Computed values

Task: estimate the PBEsol result for Sr5Ge2Bi in I4/mcm.
Answer: formation energy from the elements -0.7 eV per atom

Task: estimate the r²SCAN result for Tl2Mn3S6 in C2/m.
Answer: formation energy from the elements -0.7 eV per atom

Q: What does HSE06 give for I1 O5 Sb1 in C2/c, no. 15?
A: The formation energy from the elements is -0.6 eV per atom.

Task: estimate the r²SCAN+rVV10 result for Pb(SeO3)2 in P21/c.
Answer: formation energy from the elements -0.9 eV per atom

Task: estimate the r²SCAN+rVV10 result for Co1 In1 La4 in C2/m, no. 12.
Answer: formation energy from the elements -0.3 eV per atom

Q: What does r²SCAN give for N5 Th1 Y4 in I4/m, no. 87?
A: The formation energy from the elements is -1.9 eV per atom.

Q: What does HSE06 give for Cu1 La1 O8 W2 in P-1, no. 2?
A: The formation energy from the elements is -2.3 eV per atom.

Task: estimate the r²SCAN result for Mo5 W2 in R-3m, no. 166.
Answer: formation energy from the elements 0.0 eV per atom

Q: What does r²SCAN give for Hg2 Tl7 in C2/m, no. 12?
A: The formation energy from the elements is 0.0 eV per atom.

Task: estimate the r²SCAN result for Pd2 Sc2 Tl1 in Cmmm, no. 65.
Answer: formation energy from the elements -0.7 eV per atom

Task: estimate the r²SCAN+rVV10 result for N1 Sb1 Th1 in C2/m, no. 12.
Answer: formation energy from the elements -1.5 eV per atom

Task: estimate the r²SCAN+rVV10 result for Ba8 In8 O19 in Cm, no. 8.
Answer: formation energy from the elements -2.3 eV per atom

Q: What does r²SCAN give for Bi5Ga2O12 in C2/m?
A: The formation energy from the elements is -1.4 eV per atom.

Task: estimate the r²SCAN result for Ce2 Tc1 in Pnma, no. 62.
Answer: formation energy from the elements -0.1 eV per atom

Q: What does r²SCAN+U give for Ca2TiWO6 in P21/c?
A: The formation energy from the elements is -3.0 eV per atom.

Task: estimate the r²SCAN result for Ni5O4(AsO4)2 in C2/m.
Answer: formation energy from the elements -1.1 eV per atom

Q: What does r²SCAN give for Cd1 S2 Zn1 in P-4m2, no. 115?
A: The formation energy from the elements is -0.9 eV per atom.

Task: estimate the r²SCAN+rVV10 result for CaTl2Bi in P4/mmm.
Answer: formation energy from the elements -0.4 eV per atom

Task: estimate the PBEsol result for O2 Pr2 Sb1 in I4/mmm, no. 139.
Answer: formation energy from the elements -2.6 eV per atom

Q: What does r²SCAN give for FeRu8 in I4/mmm?
A: The formation energy from the elements is 0.1 eV per atom.

Q: What does r²SCAN give for Ti5Bi4 in I4/m?
A: The formation energy from the elements is -0.3 eV per atom.

Task: estimate the vdW-DF3-opt2 result for Sb1 Sc5 Te4 in I4/m, no. 87.
Answer: formation energy from the elements -1.1 eV per atom

Q: What does r²SCAN give for Bi2 Rh1 Sr1 in Cmcm, no. 63?
A: The formation energy from the elements is -0.6 eV per atom.

Q: What does r²SCAN give for ThCr2Si2-type SrCo2Si2?
A: The formation energy from the elements is -0.5 eV per atom.

Q: What does r²SCAN give for CaGeO3 perovskite in Pnma, no. 62?
A: The formation energy from the elements is -2.5 eV per atom.
Measurements on CaGeO3 (triclinic, P-1) find a formation enthalpy of -1285.3 kJ/mol (298 K).

Q: What does r²SCAN give for As1 Te1 Th1 in P4/nmm, no. 129?
A: The formation energy from the elements is -1.4 eV per atom.

Task: estimate the r²SCAN+rVV10 result for Ag2 K1 S4 Sb1 in I-42m, no. 121.
Answer: formation energy from the elements -0.5 eV per atom

Q: What does HSE06 give for Bi1 In1 O4 in Cmmm, no. 65?
A: The formation energy from the elements is -1.1 eV per atom.

Task: estimate the r²SCAN+rVV10 result for Bi1 Te7 Y4 in P-4m2, no. 115.
Answer: formation energy from the elements -1.3 eV per atom

Q: What does r²SCAN give for HfTaPd6 in P63/mmc?
A: The formation energy from the elements is -0.7 eV per atom.

Q: What does r²SCAN give for B3 Cu2 Ir4 in Amm2, no. 38?
A: The formation energy from the elements is -0.2 eV per atom.

Task: estimate the r²SCAN result for Ba9In3O2 in P-3m1.
Answer: formation energy from the elements -1.1 eV per atom